compound; space group; method; E_form [eV per atom]; experiment
SrHoInBr6; P-31c; r2SCAN+rVV10; -1.9; -
Y3In2Al; Cmmm; DFT-r2SCAN; -0.5; -
MgTiIn; Pmmn; DFT-r2SCAN; -0.1; -
CuYbRaS₃; Cmcm; DFT-r2SCAN; -1.8; -
In₂ZnSe₂S₂; C2; r2SCAN+rVV10; -0.8; -
ZnPbBP₂O₉; P-1; DFT-r2SCAN; -2.1; -
magnesia; P4₂/mnm; DFT-r2SCAN; -2.8; MgO (NaCl type, Fm-3m): formation enthalpy -601.7 kJ/mol (298 K)
Rb3PuO4(OH)2·H2O; P21/c; r2SCAN+U; -1.8; -
RhCoSc₂; P4/mmm; DFT-r2SCAN; -0.7; -
Ga₉Co₃Gd₂; Cmcm; DFT-r2SCAN; -0.4; -
VTe4O12; P1; DFT-r2SCAN; -1.2; -
TiNi2Pt; Cmcm; DFT-r2SCAN; -0.7; -
NpLiSeS; R3m; DFT-r2SCAN; -1.8; -
PdLiKF₆; P312; DFT-r2SCAN; -2.3; -
La2YZrP4; P2/m; DFT-r2SCAN; -1.7; -
Mn2P; P4/nmm; DFT-r2SCAN; -0.6; -
Y3Ge2Se; Immm; DFT-r2SCAN; -1.4; -
Ac₃NaS₄; Pm-3m; r2SCAN+rVV10; -2.2; -
PuBi₂Rb₃S₆; C2/m; r2SCAN+rVV10; -1.3; -
Ge₂W₉O₂₇; Cm; r2SCAN+U; -2.1; -
Fr₂SiTe₄; C2/m; r2SCAN+rVV10; -0.7; -
PdNi₂Nb; Pmmn; DFT-r2SCAN; -0.3; -
NiMgRbCl₆; C2; r2SCAN+U+rVV10; -1.5; -
In₆AgSr₂; C2/m; DFT-r2SCAN; -0.4; -
Bi₂CdSrK₂; Pmc2₁; r2SCAN+rVV10; -0.7; -
AuCu₄La; F-43m; DFT-r2SCAN; -0.3; -
Rh₂FeZr₅; Pbam; DFT-r2SCAN; -0.4; -
UMnCsS₃; Cmcm; r2SCAN+rVV10; -1.6; -
gallium albite (GaNaSi₃O₈); -; DFT-r2SCAN; -2.8; -
NbRb₂OCl₅; I4mm; r2SCAN+rVV10; -2.2; -
Sn₂Au₃Sr; C2/m; DFT-r2SCAN; -0.5; -
SnAs₄Se₇; P-3m1; r2SCAN+rVV10; -0.1; -